Calculated properties

At the DD-PBE0 level, Si self-diffusion in bulk diamond-cubic Si (charge 0) (remark: not checked against measurements) shows a migration barrier of the Si self-interstitial of 0.30 eV.